First-principles data

Crystal & Space group & Case & Functional & Calculated gap between filled and empty levels [eV] \\
\hline
ZrFeZn$_4$ & F$\bar{4}$3m, no. 216 & neutral Zr monovacancy (V$_{Zr}$), supercell size: 24 atoms & DFT (LDA) & 0.000 \\